{"compound": "Ge3 Ir2 Sc3", "space_group": "#63", "method": "DFT-r2SCAN", "net moment [μB per atom]": 0.00}